Calculated properties

* AgBiGa5 (P4/mmm, No. 123): r2SCAN interband ε2 (3 eV) 8.3, interband ε2 (5 eV) 3.3
* Pd7YZn5 (Imm2, No. 44): r2SCAN mean Bader charge (Y) 1.84 e, mean Bader charge (Pd) -0.48 e, mean Bader charge (Zn) 0.30 e